DFT results

orthorhombic Ag₃PTe₄ (space group Pmn2₁) / r²SCAN+rVV10 / volume per atom: 29.7 Å3/atom
tetragonal Co₃Fe₂Mn (101) surface (space group P4/mmm) / r2SCAN meta-GGA / E_surf: 2.78 J/m^2
tetragonal Sr₂Ba₂As₂O (space group I4/mmm) / r2SCAN meta-GGA / density: 4.92 g/cm^3 / formation energy with respect to competing phases: -59 meV atom⁻¹ / cohesive energy: 4.20 eV per atom
Gd2Pd2In (space group P4/mbm) / r2SCAN meta-GGA / volume per atom: 22.4 Å3/atom